First-principles data

CaMg5Y4 in P4/mmm; r²SCAN; mean density of states in a window of roughly ±0.4 eV centred on E_F: 0.920 states/eV per atom
Ca2Ni6GeC in R-3m; HSE; mean density of states in a window of roughly ±0.4 eV centred on E_F: 0.352 states/eV per atom
ordered PtS₀.₂Se₁.₆Te₀.₂ in P3m1, neutral platinum vacancy defect (site 5 of 5), supercell size: 45 atoms; r²SCAN+D3(BJ); mean density of states in a window of roughly ±0.4 eV centred on E_F: 0.264 states/eV per atom
RuRh₇Pt₄ in P3̄m1; GGA-PBEsol; mean density of states in a window of roughly ±0.4 eV centred on E_F: 1.419 states/eV per atom
Mg₂InBi in P4/mmm, antimony substituting for bismuth, substitution level 1/8; HSE; mean density of states in a window of roughly ±0.4 eV centred on E_F: 0.335 states/eV per atom
L12 TaRh₃, manganese substituting for tantalum, substitution level 1/8; BEEF-vdW; mean density of states in a window of roughly ±0.4 eV centred on E_F: 0.843 states/eV per atom; total spin moment m_s of the cell: 0.006 Bohr magnetons; highest spin magnetic moment among all atomic sites: 0.019 Bohr magnetons
La₄Ag₂O in I4/mmm, neutral antisite lanthanum on the silver sublattice, supercell size: 35 atoms; GGA-PBEsol; mean density of states in a window of roughly ±0.4 eV centred on E_F: 0.905 states/eV per atom
Au₃In in Fmmm; TM; mean density of states in a window of roughly ±0.4 eV centred on E_F: 0.306 states/eV per atom
NbPd₁₄Zn in P4/mmm; HISS (remark: doubtful: the average over energy may be far from the value at the Fermi level itself, and can even change the other way); mean density of states in a window of roughly ±0.4 eV centred on E_F: 0.501 states/eV per atom
VIr₈ in I4/mmm, neutral iridium vacancy defect (next to 10 Ir and 2 V), supercell size: 27 atoms; rev-vdW-DF2; mean density of states in a window of roughly ±0.4 eV centred on E_F: 0.958 states/eV per atom
Ba₂CoAgN in P4/mmm, chlorine substituting for nitrogen, substitution level 1/6; GGA-PBEsol; mean density of states in a window of roughly ±0.4 eV centred on E_F: 0.505 states/eV per atom
Ti3V2C5 in C2/m, neutral V vacancy, 30-atom cell; GGA-PBEsol; mean density of states in a window of roughly ±0.4 eV centred on E_F: 0.329 states/eV per atom
Ca₄InSb in P4/mmm, cadmium substituting for antimony, substitution level 1/4; HSE; mean density of states in a window of roughly ±0.4 eV centred on E_F: 0.397 states/eV per atom
CaNiN in P42/mmc, Pd substituting for Ni, 12.5% Pd; GGA-PBEsol; mean density of states in a window of roughly ±0.4 eV centred on E_F: 0.473 states/eV per atom
La₃Ru₂ in R3̄c, neutral hydrogen interstitial, supercell size: 30 atoms; GGA-PBEsol; mean density of states in a window of roughly ±0.4 eV centred on E_F: 0.637 states/eV per atom
ZrSnS₃Se in Cm; TM; mean density of states in a window of roughly ±0.4 eV centred on E_F: 0.153 states/eV per atom
Ca5Ag in C2/m, neutral Ca vacancy (10-fold site), 36-atom cell; optPBE-vdW; mean density of states in a window of roughly ±0.4 eV centred on E_F: 1.132 states/eV per atom
Ti2Co6B in Fm-3m, Pt substituting for Co, 1 in 24; GGA-PBEsol; mean density of states in a window of roughly ±0.4 eV centred on E_F: 0.718 states/eV per atom; spin polarization near E_F: -17.67 %; total spin moment m_s of the cell: 7.901 Bohr magnetons; highest spin magnetic moment among all atomic sites: 0.477 Bohr magnetons
ZrNb₃Fe₈ in R3m, titanium substituting for zirconium, substitution level 1/4; r²SCAN (remark: doubtful); mean density of states in a window of roughly ±0.4 eV centred on E_F: 0.861 states/eV per atom; spin polarization near E_F: 22.56 %; total spin moment m_s of the cell: 66.52 Bohr magnetons; highest spin magnetic moment among all atomic sites: 2.571 Bohr magnetons
Pd₅CuSe₈ in I4̄m2; BEEF-vdW; mean density of states in a window of roughly ±0.4 eV centred on E_F: 0.511 states/eV per atom
Y₆P₃TeSe₂ in P1̄, arsenic substituting for phosphorus (site 2 of 2), substitution level 1/9; MS0; mean density of states in a window of roughly ±0.4 eV centred on E_F: 0.314 states/eV per atom
Ni2Zn3Ge in Fd-3m; r²SCAN; mean density of states in a window of roughly ±0.4 eV centred on E_F: 0.324 states/eV per atom
tetragonal Pt₃Al in P4/mbm; BLYP; mean density of states in a window of roughly ±0.4 eV centred on E_F: 0.536 states/eV per atom
ordered SrPtAl₁.₅Ga₀.₅Si in C2; DFT-LDA; mean density of states in a window of roughly ±0.4 eV centred on E_F: 0.366 states/eV per atom